## OH-terminated m-ZrO2(001) (7.5 bridging OH nm⁻²), surface Zr atom (bonded to 6 O, and to O of the adsorbate; 1.0 Å below the adsorbate-free surface's top heavy atom) beside the adsorbed product of the step O-H* + AlMe2(OiPr) → O-AlMe(OiPr)* + CH4, surface coverage 0.93 nm⁻²
r2SCAN on r2SCAN+rVV10 geometries results
remark: the product may have lower forms
ground-state Bader charge of Zr: 2.67 e
Bader charge on core-ionised Zr, counting the hole's positive charge: 2.72 e